Computed values

According to HSE06, LiCaSb in No. 62 has a theoretical minimum direct band gap of 1.17 eV.

At the HSE06 level, MgPtO3 in No. 161 shows a theoretical minimum direct band gap of 2.82 eV and a theoretical Eg (with SOC) of 2.73 eV.

At the HSE06 level, TlPt2S3 in No. 164 shows a theoretical minimum direct band gap of 1.59 eV and a theoretical Eg (with SOC) of 1.51 eV.

At the HSE06 level, tetraphosphorus nonasulfide (P4S9) in No. 14 shows a theoretical minimum direct band gap of 3.52 eV.

At the HSE06 level, ScV2O6 in Cm shows a theoretical minimum direct band gap of 2.15 eV, a crystal density of 3.29 g cm⁻³ and a signed distance to the hull of all other phases (positive above) of 29 meV/atom.

At the HSE06 level, Rb3AuSn4 in Pmmn shows a theoretical minimum direct band gap of 1.21 eV and a theoretical Eg (with SOC) of 0.95 eV.

At the r²SCAN+rVV10 level, tetragonal rutile tin(IV) oxide shows a theoretical minimum direct band gap of 1.82 eV. Experimentally, it has a band gap of 3.7 eV (rutile).

According to r2SCAN, Sr2CaUO6 in No. 14 has a theoretical minimum direct band gap of 2.49 eV.